DFT results

orthorhombic Sr-Pd-Pb compound Sr4PdPb [Pmn2_1], -1.2% uniaxial strain along [010]
functional: DFT (PBE)
density of states within about 0.4 eV of the Fermi level: 0.596 states/eV per atom
energy relative to the unstrained cell: 0.399 meV/atom
uniaxial stress, positive in tension: -0.296 GPa

orthorhombic ordered Zr0.25Ti0.75Si [Pmc2_1], Pmc21 order with 30% unlike pairs
functional: DFT (r2SCAN)
density of states within about 0.4 eV of the Fermi level: 0.367 states/eV per atom
energy relative to the P21/m order: 2.685 meV/atom

orthorhombic ordered FeGe1.5Si0.5 [Fmm2], +1.5% shear strain between [001] and [010]
functional: DFT (PBE)
density of states within about 0.4 eV of the Fermi level: 0.418 states/eV per atom
largest spin moment on one atom: 1.323 μB

Co3Al [P-3m1]
functional: rev-vdW-DF2
density of states within about 0.4 eV of the Fermi level: 1.039 states/eV per atom
largest spin moment on one atom: 1.651 μB

trigonal Co-Pd compound Co9Pd5 [P3m1]
functional: DFT (PBEsol)
density of states within about 0.4 eV of the Fermi level: 1.003 states/eV per atom
spin polarisation near the Fermi level: -60.96 %
largest spin moment on one atom: 1.875 μB

In2AuSb3 [Cc]
functional: RPBE
density of states within about 0.4 eV of the Fermi level: 0.492 states/eV per atom

monoclinic PdPtGeSi [Pm], -2.4% uniaxial strain along [001]
functional: DFT (r2SCAN)
density of states within about 0.4 eV of the Fermi level: 0.253 states/eV per atom
energy relative to the unstrained cell: 5.230 meV/atom
uniaxial stress, positive in tension: -4.463 GPa

orthorhombic YScTa2Ga4As4 [C222], +2% uniaxial strain along [100], other dimensions held
functional: DFT (r2SCAN)
density of states within about 0.4 eV of the Fermi level: 0.404 states/eV per atom